DFT results

compound  symmetry  system  method  remark  energy of formation [eV]  experiment
Y2Hf2O7  C2/m  neutral O vacancy (4-fold site), 33-atom cell, from the pure elements  r2SCAN  doubtful: it includes the strain energy of another functional's geometry  6.91  -
TaMo$_{3}$  R$\bar{3}$m  neutral tantalum monovacancy ($\mathrm{V_{Ta}}$), 32-atom cell, Ta-rich  PBEsol  -  4.06  -
TlGaSSe  -  neutral selenium monovacancy ($\mathrm{V_{Se}}$) in a sheet, 36-atom cell, from the pure elements  SCAN  doubtful: it includes the strain energy of another functional's geometry  0.93  -
BiSb$_{3}$Te$_{6}$  Cm  neutral tellurium monovacancy ($\mathrm{V_{Te}}$) (site 6 of 6), 30-atom cell, from the pure elements  SevenNet-0+D3(BJ) (machine-learned potential)  -  1.24  -
β-Li$_{3}$AsO$_{4}$  -  neutral oxygen monovacancy ($\mathrm{V_{O}}$) (site 3 of 3), 32-atom cell, from the pure elements  PBEsol  -  3.23  -
Ta$_{3}$W$_{4}$  R3  neutral tungsten monovacancy ($\mathrm{V_{W}}$) (site 2 of 2), 35-atom cell, W-rich  r2SCAN+D3(BJ)  -  4.40  -
GaAl$_{4}$Sb$_{5}$  R3m  neutral gallium interstitial ($\mathrm{Ga_{i}}$), 40-atom cell, from the pure elements  PBEsol  -  1.45  -
ZrSnS$_{3}$Se  P3m1  neutral sulfur monovacancy ($\mathrm{V_{S}}$) (site 2 of 3), 24-atom cell, from the pure elements  r2SCAN+D3(BJ)  -  2.07  -
RuCuAl$_{4}$  P4/mmm  neutral copper on the ruthenium site ($\mathrm{Cu_{Ru}}$), 24-atom cell, from the pure elements  PBEsol  -  1.48  -
Ge3Si3N8  Pm  neutral N vacancy (site 5 of 8), 28-atom cell, from the pure elements  PBEsol  -  5.51  -
YCuAs$_{2}$  P4/nmm  neutral yttrium monovacancy ($\mathrm{V_{Y}}$), 32-atom cell, from the pure elements  r2SCAN  -  5.09  -
bcc Cr  -  neutral lattice vacancy ($\mathrm{V_{Cr}}$), 32-atom cell, from the pure elements  optB86b-vdW  doubtful: it includes the strain energy of another functional's geometry  2.86  Cr (bcc, Im-3m): vacancy formation energy 2.1 eV
Zr$_{3}$TiO$_{8}$  I$\bar{4}$2m  neutral titanium on the zirconium site ($\mathrm{Ti_{Zr}}$) (4-fold site), 24-atom cell, from the pure elements  SevenNet-0 (machine-learned potential)  -  1.00  -
YSc$_{4}$N$_{5}$  Immm  neutral nitrogen monovacancy ($\mathrm{V_{N}}$) (site 2 of 3), 30-atom cell, from the pure elements  PBE  -  3.24  -
TaWSe$_{4}$  P$\bar{6}$m2  neutral tungsten monovacancy ($\mathrm{V_{W}}$), 24-atom cell, from the pure elements  PBE+D3(BJ)  -  4.52  -
C15 TaV$_{2}$  Fd$\bar{3}$m  neutral vanadium monovacancy ($\mathrm{v_{V}}$), 24-atom cell, V-rich  WC  doubtful: it includes the strain energy of another functional's geometry  2.98  -
Au$_{5}$Cd$_{8}$  I$\bar{4}$3m  neutral gold interstitial ($\mathrm{Au_{i}}$), 26-atom cell, Cd-rich  r2SCAN+D3(BJ)  doubtful  0.55  -
RuRh  R$\bar{3}$m  neutral oxygen in an interstitial position ($\mathrm{O_{i}}$), 32-atom cell, Rh-rich  PBE  doubtful: it includes the strain energy of another functional's geometry  2.09  -
BiSbSe$_{3}$  R3m  neutral antimony on the selenium site ($\mathrm{Sb_{Se}}$) (next to 3 Sb), under -0.5% of biaxial strain in the (0001) plane, 35-atom cell, from the pure elements  PBEsol+D3  doubtful: it includes the strain energy of another functional's geometry  0.95  -
Pt$_{4}$S$_{4}$Se$_{3}$Te  P1  neutral selenium on the platinum site ($\mathrm{Se_{Pt}}$) (next to 4 S and 2 Se), 24-atom cell, from the pure elements  SevenNet-l3i5 (machine-learned potential)  doubtful: it includes the strain energy of another functional's geometry  1.71  -
SnSi3  P-6m2  neutral Sn vacancy, 32-atom cell, Si-rich  r2SCAN  -  2.28  -
Ga$_{2}$AlAs$_{3}$  Cm  neutral arsenic monovacancy ($\mathrm{V_{As}}$) (next to 1 Al and 3 Ga), 30-atom cell, from the pure elements  PET-OMAD-S (machine-learned potential)  -  3.07  -
TaSiC2  P63mc  neutral Si vacancy, 32-atom cell, from the pure elements  PET-MAD-S 1.6 (machine-learned potential)  -  3.33  -
PbSiGe$_{2}$  P$\bar{4}$m2  neutral germanium monovacancy ($\mathrm{V_{Ge}}$), 32-atom cell, from the pure elements  PBEsol  -  1.12  -
ZrAl3-type Pd3Tl  I4/mmm  neutral Pd vacancy (site 1 of 3), 32-atom cell, Pd-rich  r2SCAN  -  0.98  -
CoNiSi$_{4}$  R$\bar{3}$m  neutral hydrogen in an interstitial position ($\mathrm{H_{i}}$), 24-atom cell, from the pure elements  MACE-MPA-0 (machine-learned potential)  -  1.14  -
Ti$_{9}$WGe$_{6}$  Amm2  neutral titanium monovacancy ($\mathrm{V_{Ti}}$) (site 1 of 4), 32-atom cell, from the pure elements  r2SCAN  doubtful: it includes the strain energy of another functional's geometry  2.72  -
SrBe$_{3}$O$_{4}$  P$\bar{6}$2c  neutral oxygen monovacancy ($\mathrm{V_{O}}$) (3-fold site), 48-atom cell, from the pure elements  LDA  doubtful: it includes the strain energy of another functional's geometry  7.84  -
In$_{3}$Ga$_{2}$As$_{5}$  Cm  neutral gallium monovacancy ($\mathrm{V_{Ga}}$) (site 2 of 2), 30-atom cell, from the pure elements  SevenNet-0 (machine-learned potential)  -  1.86  -
LiBC  P6$_{3}$/mmc  neutral boron on the carbon site ($\mathrm{B_{C}}$), 54-atom cell, from the pure elements  MACE-MPA-0 (machine-learned potential)  -  1.47  -
Al3PAs2  I-4m2  neutral Al-on-As antisite, 30-atom cell, from the pure elements  r2SCAN  -  4.30  -
TiS3  -  neutral S vacancy (3-fold site) in a sheet, 32-atom cell, S-rich  SevenNet-0+D3(BJ) (machine-learned potential)  -  0.64  -